Computed values

## Al5Co6Ge (Cmmm)
PBEsol+DMFT results
largest long-lived d-shell local moment in the paramagnetic state: 0.242 μB
maximum short-time (τ = 0) d-shell moment: 1.332 μB
quasiparticle mass renormalisation: 1.515

## MgLa2CoC (P4/mmm), neutral Co vacancy, 30-atom cell
PBEsol+DMFT results
largest long-lived d-shell local moment in the paramagnetic state: 0.240 μB
maximum short-time (τ = 0) d-shell moment: 1.511 μB